At the DFT (r²SCAN) level, monoclinic FeMnO3 (Cc) (start: r²SCAN) shows a band gap of the r2SCAN run from which G0W0 starts of 0.61 eV.

At the r²SCAN+rVV10 level, monoclinic AlTeBr (P21/c) shows a formation energy of -0.9 eV/atom.

According to DFT-r2SCAN, La2FeN3 (Immm) has a shear modulus of 84 GPa and a Young's modulus of 214 GPa.

At the r²SCAN+rVV10 level, orthorhombic NaK5O2Br2 (Amm2) shows a net magnetic moment of 0.0 μB/atom.